Simulation summary

According to r²SCAN, BeCuCs2F6 [P-1] (remark: the magnetic order is undecided) has a net magnetic moment μ of 0.10 μB per atom.
According to r²SCAN, Mn2Ba2As2O [C2/m] has a maximum spin polarization of the current over all directions of 0.0 %, a max. AM spin splitting of 0.00 eV and a mean altermagnetic band splitting of 0.000 eV.
According to r²SCAN, GaTaO4 (gallium tantalate) [P21212] has a net magnetic moment μ of 0.00 μB per atom.
At the r²SCAN level, BiNa2O3 [C2] shows a computed lowest direct bandgap of 1.93 eV.
At the GGA-PBE level, ZnHgTe2 [P-4m2] shows a net magnetic moment μ of 0.00 μB per atom.
According to GGA-PBE, Rh3O5F [Pmn21] has a crystal density of 6.87 g/cm^3, a decomposition energy ΔE_d (compound minus competing phases) of 17 meV/atom, a cohesive energy of 4.65 eV atom⁻¹ and a total DOS at the Fermi energy of 0.73 per eV per atom.
At the r2SCAN+rVV10 level, V2ClF5 [C2/m] shows a site magnetic moment (max.) of 1.48 μ_B, a spontaneous magnetization of 0.00 T and an energy by which FM order is favored over the best competing order of -17.3 meV per magnetic atom.
According to r2SCAN+U, MoNiLaNaO6 [R3] (element: Na) has a voltage averaged over the extraction of all sodium of 4.53 V.
At the HSE level, Bi2ONI [Cccm] shows a computed lowest direct bandgap of 2.10 eV.
At the PET-OMAD, Reuss's bound at 300 K (on a structure that the potential relaxed and DFT didn't) level, Be3V2Si [Cmcm] shows a bulk modulus in the Reuss approximation at room temperature computed with a machine-learned force field of 156 GPa.
At the HSE level, NiMnS2 [Cm] shows a computed lowest direct bandgap of 2.58 eV and a crystal density of 3.99 g/cm^3.
At the r2SCAN+rVV10 level, MnPb2O4 [Fmm2] shows a site magnetic moment (max.) of 2.39 μ_B, a spontaneous magnetization of 0.00 T and an energy by which FM order is favored over the best competing order of -49 meV per magnetic atom.